Computed values

crystal  symmetry  case  theory  remark  result
zircon-type ZrSiO4  -  (La_Zr–N_O) defect complex, charge 0, spin 1, about Cs symmetry, nucleus: N with 1 Si at 1.79 Å, 1 Zr at 2.29 Å and 1 La at 2.67 Å, part of the defect and with the most spin  r2SCAN on HSE06 geometries  the ground state is unsure  ¹⁴N quadrupole coupling constant e²qQ/h -4.98 MHz; local spin population from Voronoi analysis 1.634 electrons
orthorhombic hafnium oxide  Pca2_1  (Al_Hf–N_O) defect complex, charge +1, spin 1/2, on the O site with 3 Hf at a mean 2.10 Å, about C1 symmetry, nucleus: N with 1 O at 1.41 Å, 1 Al at 1.93 Å and 1 Hf at 2.34 Å, part of the defect and with the most spin  r2SCAN on HSE06 geometries  the electron may be partly the host's own  ¹⁴N quadrupole coupling constant e²qQ/h -6.76 MHz; local spin population from Voronoi analysis 0.801 electrons
wurtzite AlN  P63mc  S on N's site next to S on N's site, charge -1, spin 1/2, about Cs symmetry, nucleus: N with 4 Al at 1.85 to 1.91 Å, 3.25 Å from the atom with the most spin  r2SCAN on HSE06 geometries  -  ¹⁴N quadrupole coupling constant e²qQ/h -0.23 MHz; local spin population from Voronoi analysis 0.062 electrons
anatase (titanium dioxide)  -  (N_O–Y_Ti) defect complex, charge -1, spin 1/2, about C2v symmetry, nucleus: N with 2 Ti at 1.97 Å and 1 Y at 2.34 Å, part of the defect and with the most spin  r2SCAN on HSE06 geometries  this charge is never the stable one  ¹⁴N quadrupole coupling constant e²qQ/h 5.64 MHz; local spin population from Voronoi analysis 0.841 electrons
rutile SnO2  P42/mnm  N on O's site next to N on O's site, charge +1, spin 1/2, about C1 symmetry, nucleus: N with 1 N at 1.42 Å and 3 Sn at 2.14 to 2.23 Å, part of the defect, 1.42 Å from the atom with the most spin  PBEsol on HSE06 geometries  this charge is never the stable one; the sign means little, as η is near 1  ¹⁴N quadrupole coupling constant e²qQ/h 3.52 MHz
cubic boron nitride  F-43m  (Si_B–V_N) defect complex, charge 0, spin 1, about C3v symmetry, nucleus: N with 4 B at 1.54 to 1.57 Å, 2.8 Å from the atom with the most spin, mean of 6 alike  DD-PBE0 on HSE06 geometries  the sign means little, as η is near 1  ¹⁴N quadrupole coupling constant e²qQ/h 0.21 MHz
wurtzite GaN  P63mc  B on Ga's site next to Cd on Ga's site, charge 0, spin 1/2, about C1 symmetry, nucleus: N with 1 B at 1.65 Å and 3 Ga at 2.00 to 2.01 Å, 2.51 Å from the atom with the most spin  r2SCAN on HSE06 geometries  -  ¹⁴N quadrupole coupling constant e²qQ/h 0.98 MHz; local spin population from Voronoi analysis 0.084 electrons
β-silicon nitride  -  vanadium-for-silicon substitution, charge -2, spin 3/2, about Cs symmetry, nucleus: N with 2 Si at 1.63 to 1.65 Å and 1 V at 1.98 Å, 1.98 Å from the atom with the most spin, mean of 2 alike  r2SCAN on HSE06 geometries  -  ¹⁴N quadrupole coupling constant e²qQ/h 1.27 MHz; local spin population from Voronoi analysis 0.058 electrons
alpha-quartz germanium dioxide  -  (N_O–N_O) defect complex, charge +1, spin 1/2, about C1 symmetry, nucleus: N with 1 N at 1.35 Å and 2 Ge at 1.95 to 1.96 Å, part of the defect and with the most spin  r2SCAN on HSE06 geometries  -  ¹⁴N quadrupole coupling constant e²qQ/h 3.41 MHz; local spin population from Voronoi analysis 0.484 electrons
orthorhombic disilicon dinitride oxide  Cmc2_1  (Al_Si–N_O) defect complex, charge 0, spin 1, about C1 symmetry, nucleus: N with 2 Si at 1.69 Å and 1 Al at 1.79 Å, 2.89 Å from the atom with the most spin, mean of 2 alike  DD-PBE0 on HSE06 geometries  the sign means little, as η is near 1  ¹⁴N quadrupole coupling constant e²qQ/h -1.35 MHz